First-principles data

With PBEsol, we obtain for Si: the Si(001) surface with 1 Ge, 1 P and 3 H added, structure f356f3 an E − E_initial of -0.34 eV.

With PBEsol, we obtain for HfO2: monoclinic HfO2 with 1 C, 1 F and 3 H added, and 1 O removed, structure aae56d an E − E_initial of -2.51 eV.